Calculated properties

crystal  symmetry  case  theory  remark  result
Ta(NH2)Br5* → Ta(NH)Br5* + H* on the N-terminated ε-TaN(10-11) surface  -  -  rev-vdW-DF2  this method missed its lab check; a lower path, on which other bonds change too, may exist; the barrier may be far too high, as the path may not begin at the reactant's lowest pose  activation barrier from the adsorbed reactant 0.70 eV
bimolecular oxidative-addition reaction between MoI4(g) and SiH4(g) producing MoH(SiH3)I4(g)  -  -  transition-state theory with Eckart tunneling on CCSD(T)//ωB97X-D3(BJ)  the same calculation in ωB97M-V missed its lab check on rates; part of the path wasn't followed, so the barrier may be higher; needs a change of spin, so may be far slower; may be far slower at low pressure; a path in another spin may be far faster; its basis overbinds saddles with such heavy atoms, so the barrier is probably too low  log10 of the rate constant in cm³ molecule⁻¹ s⁻¹ (100 °C, singlet path, high-pressure limit) -33.1; log10 of the rate constant in cm³ molecule⁻¹ s⁻¹ (200 °C, singlet path, high-pressure limit) -28.8; log10 of the rate constant in cm³ molecule⁻¹ s⁻¹ (300 °C, singlet path, high-pressure limit) -26.0; log10 of the rate constant in cm³ molecule⁻¹ s⁻¹ (400 °C, singlet path, high-pressure limit) -24.0
otherwise clean, siloxane-terminated (0001) surface of α-quartz SiO2 at an adsorbed HCl coverage of 4.9 nm⁻²  -  1.44 nm² cell  r2SCAN+rVV10  a rebuilt layer, which a real surface needn't reach; from a provisional projection  mean ICOHP of the intact back bonds to O before the modification (surface Si bonded to 1 Cl of the added atoms) -9.12 eV; mean ICOHP of the intact back bonds to O after the modification (surface Si bonded to 1 Cl of the added atoms) -9.01 eV
bare TiN(100)  -  intact adsorbed BF3, coverage 0.86 per nm²  r2SCAN on r2SCAN+rVV10 geometries  -  work function with the adsorbate 3.46 eV
La-doped wurtzite AlN with La on 8.33% of cation sites, confined to alternate (0001) planes  -  stress-free, Al44La4N48 cell, lowest unconstrained path found for polarization reversal in 48 formula units  r2SCAN+rVV10  not checked against measurements  switching barrier 75.6 meV per formula unit
cubic tantalum carbide  No. 225  Pt_Ta  r2SCAN meta-GGA  -  Bader charge of Pt 0.44 e; magnetic moment of Pt 0.0 μB; relaxation volume 1.3 Å³; shortest Pt-C distance 2.25 Å
manganese-doped ZrO2, monoclinic P21/c polymorph, 9.38% cation-site substitution, 4.69% of O sites vacant as compensation  -  stress-free, one quasi-random Zr29Mn3O61 cell  r2SCAN+rVV10  -  monoclinic angle 99.3 degrees; volume per cation site 35.05 Å³; net spin moment of the cell (from a start with parallel spins) 15 μB
the reaction cyclo[CCH2CH2CHCHCH2CH2CH]* → cyclo[CCCH2CH2CHCHCH2CH2]* + H* on Ru(0001)  -  -  rev-vdW-DF2  this method missed its lab check  activation barrier from the adsorbed reactant 0.07 eV